r²SCAN gives LiCo₂Ni₂ [I4/mmm] a volume per atom of 11.1 Å³/atom.
r2SCAN+U predicts that CaMnFeO4 [P-6] has a volume per atom of 10.9 Å³/atom.
PBEsol predicts that Sc₆Nb₃C₈ [P3̄1m] has a volume per atom of 12.5 Å³/atom.
r²SCAN gives ThTeS [Pnma] a volume per atom of 26.6 Å³/atom.
r²SCAN predicts that Y₂TcO₅ [I4/m] has a volume per atom of 12.9 Å³/atom.
r²SCAN gives Pd₄Sb [P1̄] a volume per atom of 16.1 Å³/atom.
r²SCAN gives pyrochlore La2Hf2O7 [Fd-3m] a volume per atom of 14.2 Å³/atom.
r²SCAN gives Sc₅Th₂Zr₃C₂N₈ [Cm] a volume per atom of 13.2 Å³/atom.
r2SCAN+rVV10 gives RbNa₂Al₄Hf₆N₁₃ [P3̄m1] a volume per atom of 12.3 Å³/atom.
HSEsol gives Cu₂GaAlTe₄ [I4̄] a volume per atom of 26.8 Å³/atom.
r²SCAN predicts that Pd4Cu5 [I4/mmm] has a volume per atom of 13.1 Å³/atom.
r²SCAN predicts that BaPa₃N₃Te [P4/nmm] (no spin) has a volume per atom of 22.9 Å³/atom.